First-principles data

WC gives ordered Sr0.75Ca0.25O (Pm-3m, cubic) a formation energy per atom of -3.03 eV/atom. r2SCAN+D3(BJ) gives LaRbO2 (R-3m, rhombohedral) an effective mass of electrons of 0.67 m_0. DFT (PBEsol) predicts that InNi5P (P4/mmm, tetragonal) (remark: without LO-TO splitting) has an ω_max(Γ) of 395 cm-1. TASK predicts that VRhBa2O6 (Fm-3m, cubic) has a calculated band-gap energy of 0.41 eV.